When O vacancy in BaTe4O9 in C2/c (site 8f at 0.01 0.5 0.06) is calculated with hybrid DFT (HSE06), the trap level Et − Ev (2+/0) is 2.05 eV and the trap depth Ec − Et (2+/0) is 2.25 eV.

We ran r2SCAN with HSE06 band edges on the point defect v_Cu in AgCuHgGeS4 in I-4 (in the growth that favours it most) and found that its defect formation energy with EF halfway between the VBM and CBM is 0.44 eV.

When the point defect Ti_i in rutile tin dioxide is calculated with r2SCAN with HSE06 band edges (remark: further charges may be stable), the unpaired electron count at charge +4 is 0.00 and the unpaired electron count at charge +3 is 1.

When a (101) slab of Cr3Si4 in I4/mmm (Si termination above Cr, Si, Cr, Si and Cr) is calculated with DFT (r2SCAN), the workfunction is 4.71 eV.